Calculated properties

SnGeSi6 in P1, triclinic was studied in PBEsol, where its density ρ equals 3.406 g/cm³, its mean nearest-neighbour (NN) spacing equals 2.386 Å, its lattice parameter along the a axis equals 6.847 Å, its lattice parameter b equals 6.850 Å and its c-axis lattice parameter equals 12.53 Å.